Ru(Me-amd)(CO) adsorbed on Al-terminated RuAl(100), Me-amd: N,N'-dimethylacetamidinate; r²SCAN+rVV10//rev-vdW-DF2 (remark: the same calculation in rev-vdW-DF2 missed its lab check); formation energy (reference states: Ru(s), CH4(g), NH3(g), H2O(g), H2(g)): 4.95 eV
Cu + Bi system (two neutral atoms in free space), lowest electronic state found, head-on collision, by centre-of-mass energy; scalar-relativistic CCSD(T) (remark: not checked against measurements); minimum interatomic separation R_min in a collision at 300 eV: 0.916 Å
aqueous cleavage of the Si-O bond of Si(CH3)3-OSi(OH)3 (a cluster model of a silylated oxide or low-k film) by water (helped by acetic acid), 3 further explicit waters, etchant at 1 mol/L, direct path with no adduct; r²SCAN-D4/SMD//B3LYP-D4 (remark: this method missed its lab check); Gibbs free energy of the reactant complex relative to the separated reactants at 25 °C: 4.4 kJ/mol; Gibbs energy of the transition state relative to the separated reactants (Si-O forms, Si-O breaks and H transfer, 25 °C): 86.4 kJ/mol; Gibbs free energy of the product complex relative to the separated reactants at 25 °C: 18.7 kJ/mol
tBuOH adsorbed on fluorinated α-Al2O3(0001), with 15.3 bridging F per nm², coverage 0.73 per nm², intact; r²SCAN+rVV10; min. nonbonded d(O···Al), O in adsorbate, Al in surface: 3.13 Å
Si (silicon), Si(i)–B(Si) center, charge 0, spin 1/2, about Cs symmetry, nucleus: Si with 4 Si at 2.32 to 2.35 Å, 6.67 Å from the atom with the most spin; PBEsol on HSE06 geometries (remark: this charge is never the stable one; the isotropic part lacks core polarization); isotropic hyperfine constant a(²⁹Si): -14.7 MHz; ²⁹Si anisotropic HFCC A_aniso (A∥ = A_iso + 2A_aniso): -1.29 MHz
amorphous Ga-Zn oxide (Ga:Zn = 2:1), O atom (bonded to 2 Ga and 1 Zn at 1.81 to 2.03 Å), defect-free, quenched sample 1; DFT (r2SCAN) (remark: such values missed their lab check; a learned potential made the glass); ¹⁷O QCC (C_Q): 4.16 MHz; electric field gradient asymmetry parameter: 0.71
symmetric [1-210] tilt GB on the (30-32) plane in hcp Ti; DFT (r2SCAN) (remark: not checked against measurements); perfect-crystal cleavage energy for the planes of the boundary: 4.06 J m-2
F atom transfer from adsorbed SiF3I to the Si-terminated CoSi2(111) surface, leaving SiF2I*; RPBE//rev-vdW-DF2 (remark: not checked against measurements); energy of reaction with all species adsorbed separately: -0.22 eV
reaction Al(C2H5)(hfac)* → Al(hfac)* + C2H5* on Al-terminated θ-CuAl2(001), hfac: hexafluoroacetylacetonate; r²SCAN+rVV10//rev-vdW-DF2 (remark: this method puts whole depositions too far uphill); energy of reaction with all species adsorbed separately: 0.87 eV
interstitial O in a-InGaZnO4 cooled at a rate of 3 K ps⁻¹, at a site where it rests at charge 0 as a peroxide ion, with O bonded to Zn at 2.08 Å, Ga at 2.20 Å, Zn at 2.21 Å, and O bonded to Ga at 1.93 Å, In at 2.20 Å, Fermi level at the conduction band minimum, against ½O2; DFT (r2SCAN) (remark: a learned potential made the glass; not checked against measurements, and a related check on crystals missed; a single hole may be bound too weakly; one site in one model); formation energy of the defect in the -1 charge state: -0.19 eV
bare TiN(100), RuO4 adsorbed on a full inhibitor layer of butylamine (bound by BuNH2 → C4H10N* + ½ H2; 5.6 per nm²), less one molecule per cell,, 1.78 nm² cell; r²SCAN+rVV10 (remark: not checked against measurements; the adsorbed precursor has a lower state, perhaps behind a barrier); molecular adsorption energy (negative if bound): -3.57 eV
4H-silicon carbide in P6_3mc, #186, Ti(i), net spin 2 μB at charge +2 and 3 μB at charge +1; DD-r²SCAN (remark: such values missed their lab check); FWHM at 0 K of the luminescence from electron capture by a centre of charge +2: 0.37 eV; 0 K emission peak width (FWHM) for capture of a VBM hole by the +1 charge state: 0.40 eV
amorphous In-Ga-Zn oxide (In:Ga:Zn = 2:2:1), In atom (bonded to 6 O; to 5 O without the defect; 3.00 Å from the defect) at interstitial H (charge -1; as a hydroxyl; nearest metals In at 2.6 Å, Ga at 2.7 Å, In at 2.8 Å, In at 2.9 Å and In at 2.9 Å); HSE06 on r²SCAN geometries (remark: such values missed their lab check, which had only other elements; a learned potential made the glass; the structure isn't a minimum in HSE06; metals trap two of the electrons, and in HSE06 such forms are almost never as stable as charge +1; includes a lasting rearrangement of the glass); ¹¹⁵In NMR quadrupolar coupling parameter C_Q: 195 MHz
bare tungsten(110), reaction Ru(tmm)(CO)3 → Ru(tmm)(CO)2* + CO* (Ru(tmm)(CO)3 = tricarbonyl(trimethylenemethane)ruthenium) at a full inhibitor layer of butanethiol (bound by BuSH → C4H9* + S* + ½ H2; 2.7 per nm²), less one molecule per cell,, 1.48 nm² cell, gas at 10 Pa; transition-state theory on rev-vdW-DF2//r²SCAN+rVV10 (remark: not checked against measurements; an unconfirmed saddle; the inhibitors move aside, over an unknown barrier; with estimated vibrations); Arrhenius activation energy of the surface reaction starting from the adsorbed state at 250 °C: 1.00 eV; common logarithm of the forward reaction rate coefficient (per second, from the adsorbed state) at 250 °C: 3.5; log10 of the rate constant of the reverse reaction in s⁻¹ at 250 °C: 5.9; log10 of the site-normalised forward rate (s⁻¹) at 250 °C, reverse step neglected: 3.4
diamond(111), with one H on each top C atom, band of the bend of CH bonded to three C (mixed with the motion of the slab's own bonds; 8 modes per cell) at the reacting site before the step C-H* + SiMe3(NMe2) → C-SiMe3* + HNMe2, 0.9 nm² cell; DFT-PBEsol (remark: not checked against measurements); integrated IR absorption intensity per cell, polarised along the surface normal: 0.0 km/mol
beta-Si3N4 (0001) with 6.0 OH and 6.0 NH groups per nm², reaction O-H* + HfCp2Me2 → O-Hf(C5H5)2Me* + CH4 (HfCp2Me2 = bis(cyclopentadienyl)dimethylhafnium), 1.50 nm² cell; r²SCAN+rVV10 (remark: the slab has a lower form); H–C separation at the saddle point for the bond that forms: 1.33 Å; Hf–O separation at the saddle point for the bond that forms: 3.31 Å; dTS(O–H) of the bond cleaved in the reaction: 1.29 Å; dTS(Hf–C) of the bond cleaved in the reaction: 2.38 Å; lower bound on the imaginary frequency of the transition state: 983 1/cm; zero-point correction to the activation energy measured from the separated reactants: -0.04 eV